Calculated properties

- Mn(BF4)F (C2/c): r2SCAN+U elongation of the equilibrium crystal shape 1.41, Wulff shape flatness 1.23, Wulff area ratio A_{hkl}/A_total for the dominant form 58 %, weighted surface energy of the Wulff shape 0.26 J/m2, formation energy ΔEf for a 5 nm crystallite -2.997 eV per atom, sphericity of the Wulff shape 0.845